Calculated properties

* sinoite (disilicon dinitride oxide), F_O-O_N, charge +1, spin 1/2, about C1 symmetry, nucleus: Si with 2 N at 1.71 Å and 1 O at 1.86 Å, with the most spin: HSE06 (remark: this charge is never the stable one; the isotropic part lacks core polarization) isotropic ²⁹Si hyperfine coupling a -1382 MHz, axial ²⁹Si hyperfine coupling b (A∥ = a + 2b) -58.2 MHz
* 3C-SiC (space group F-43m), Ni on Si's site, 3C polytype, charge 0, spin 1, about Cs symmetry, nucleus: Si with 4 C at 1.88 to 1.90 Å, 3.09 Å from the atom with the most spin: r²SCAN on HSE06 geometries (remark: the isotropic part lacks core polarization) isotropic ²⁹Si hyperfine coupling a -5.89 MHz, axial ²⁹Si hyperfine coupling b (A∥ = a + 2b) 0.30 MHz
* c-silicon, B_Si-Se_Si, charge 0, spin 1/2, about Cs symmetry, nucleus: Si with 3 Si at 2.34 to 2.35 Å and 1 Se at 2.53 Å, with the most spin, mean of 2 alike: DD-PBE0 on HSE06 geometries (remark: probably depends on the cell's size; the isotropic part lacks core polarization) isotropic ²⁹Si hyperfine coupling a -20.8 MHz, axial ²⁹Si hyperfine coupling b (A∥ = a + 2b) -11.1 MHz
* zinc-blende SiGe (space group F-43m), Ni on Si's site, an ordered alloy, charge +1, spin 1/2, about C3v symmetry, nucleus: Si with 4 Ge at 2.40 Å, 7.84 Å from the atom with the most spin, mean of 3 alike: PBEsol on HSE06 geometries (remark: sensitive to the k-mesh; the isotropic part lacks core polarization) isotropic ²⁹Si hyperfine coupling a -4.40 MHz, axial ²⁹Si hyperfine coupling b (A∥ = a + 2b) -1.39 MHz
* HfSiO4 (space group I41/amd), F on O's site next to Ti on Hf's site, charge -1, spin 1, about Cs symmetry, nucleus: Si with 4 O at 1.61 to 1.64 Å, 3.61 Å from the atom with the most spin: DD-PBE0 on HSE06 geometries (remark: the isotropic part lacks core polarization) isotropic ²⁹Si hyperfine coupling a -2.16 MHz, axial ²⁹Si hyperfine coupling b (A∥ = a + 2b) -0.32 MHz
* α-quartz SiO2 (space group P3221), Al on Si's site next to Hf on Si's site, charge 0, spin 1/2, about C1 symmetry, nucleus: Si with 4 O at 1.60 to 1.62 Å, 5.46 Å from the atom with the most spin: PBEsol on HSE06 geometries (remark: HSE06, which gave the structure, may spread the hole too far; the isotropic part lacks core polarization) isotropic ²⁹Si hyperfine coupling a 1.36 MHz, axial ²⁹Si hyperfine coupling b (A∥ = a + 2b) -0.33 MHz
* hexagonal boron nitride, Si_B-V_N, at the measured lattice, charge +1, spin 1/2, about C2 symmetry, nucleus: Si with 2 N at 1.71 Å, part of the defect, 2.21 Å from the atom with the most spin: r²SCAN on HSE06 geometries (remark: the isotropic part lacks core polarization) isotropic ²⁹Si hyperfine coupling a 112 MHz, axial ²⁹Si hyperfine coupling b (A∥ = a + 2b) -22.8 MHz
* β-silicon nitride, Rh_Si, charge 0, spin 1/2, about Cs symmetry, nucleus: Si with 4 N at 1.71 to 1.75 Å, 2.96 Å from the atom with the most spin, mean of 2 alike: PBEsol on HSE06 geometries (remark: the isotropic part lacks core polarization) isotropic ²⁹Si hyperfine coupling a -9.31 MHz, axial ²⁹Si hyperfine coupling b (A∥ = a + 2b) -0.88 MHz
* zircon (ZrSiO₄), N_O-Y_Zr, charge 0, spin 1, about Cs symmetry, nucleus: Si with 3 O at 1.58 to 1.60 Å and 1 N at 1.78 Å, 1.78 Å from the atom with the most spin: PBEsol on HSE06 geometries (remark: the isotropic part lacks core polarization) isotropic ²⁹Si hyperfine coupling a 23.8 MHz, axial ²⁹Si hyperfine coupling b (A∥ = a + 2b) -0.34 MHz
* θ-Al2O3 (space group C2/m), Mg on Al's site next to Si on Al's site, charge +1, spin 1/2, on the Al site with 4 O at a mean 1.77 Å and the Al site with 6 O at a mean 1.93 Å, about C1 symmetry, nucleus: Si with 4 O at 1.62 to 1.67 Å, part of the defect, 4.38 Å from the atom with the most spin: DD-PBE0 on HSE06 geometries (remark: HSE06, which gave the structure, may spread the hole too far; the isotropic part lacks core polarization) isotropic ²⁹Si hyperfine coupling a 0.09 MHz, axial ²⁹Si hyperfine coupling b (A∥ = a + 2b) -0.22 MHz